DFT results

Calculations on a Ga atom (bonded to 6 O at 1.88 to 2.29 Å) in amorphous oxide of Ga and Zn in the atomic ratio 5:1 (defect-free, quenched sample 7) with r2SCAN with semicore states (remark: such values missed their lab check; a learned potential made the glass) yield a ⁷¹Ga NMR quadrupolar coupling parameter C_Q of 29.6 MHz.

With HSE06 on r2SCAN geometries, we obtain for a Ga atom (bonded to 4 O; 2.97 Å from the defect) at an O vacancy holding one H (charge +1; as H on metal; the missing O was bonded to 4 Ga; nearest metals Ga at 1.9 Å, Ga at 2.2 Å, Ga at 2.3 Å, Ga at 2.5 Å and Ga at 3.3 Å) in amorphous In-Ga oxide (In:Ga = 1:5) (remark: such values missed their lab check; a learned potential made the glass) a ⁷¹Ga NMR quadrupolar coupling parameter C_Q of 29.2 MHz.

With HSE06 on r2SCAN geometries, we obtain for a Ga atom (neighbours O at 1.82, 1.85, 1.89 and 1.92 Å; nearest metal Zn at 2.63 Å; 2.88 Å from the defect) at interstitial H (charge +1; as a hydroxyl; nearest metals Ga at 2.4 Å, Ga at 2.4 Å, Ga at 2.6 Å, Ga at 2.9 Å and Ga at 2.9 Å) in amorphous Ga-Zn oxide (Ga:Zn = 2:1) (remark: such values missed their lab check; a learned potential made the glass; includes a lasting rearrangement of the glass; the sign means little, as η is near 1) a ⁷¹Ga NMR quadrupolar coupling parameter C_Q of -24.9 MHz and an asymmetry ηQ of the quadrupole coupling tensor of 0.97.